Ga6 Pt1 Sr1 in #123 by MACE-MPA-0 (machine-learned potential) => shear modulus (Hill average) 28.57 GPa, Young's modulus (Hill average) 74.41 GPa, elastic constant C11 99.90 GPa, elastic constant C12 34.96 GPa, elastic constant C13 48.02 GPa, elastic constant C33 104.9 GPa
La2 Li1 Nb1 O6 in #14, +1% uniaxial deformation along [001] by DFT (PBEsol) => energy relative to the unstrained cell 0.488 meV/atom, uniaxial stress, positive in tension 1.362 GPa
Se3 Ti2 in #166, ε = +2% along [11-20], all other strain components zero by r²SCAN+rVV10 => mean distance to the nearest neighbour 2.559 Å, shortest distance from Ti to its first shell of neighbours 2.550 Å, longest distance from Ti to its first shell of neighbours 2.614 Å
TiNi5Cu2 in I4/mmm, +0.8% biaxial strain in the (001) plane by r²SCAN+rVV10 => energy relative to the unstrained cell 0.684 meV/atom, mean in-plane stress, positive in tension 1.244 GPa
Ir8Te5S7 in P1 by hybrid DFT (HSE06) => calculated smallest direct gap 0.588 eV, median energy of the optical transitions 3.190 eV
CuZnAlSe3 in Cm by DFT (PBEsol) => volume 22 Å³ per atom
Hf2 Os1 P2 Pd1 in #115 by DFT (PBEsol) => volume 18 Å³ per atom
Si4Ge3Sn in Cmm2 by LAK => onset of strong absorption (10 per μm) 2.293 eV, reflectance at 589 nm 38.17 %, refractive index at 589 nm 4.217, refractive index at 193 nm 1.113, extinction coefficient at 193 nm 2.766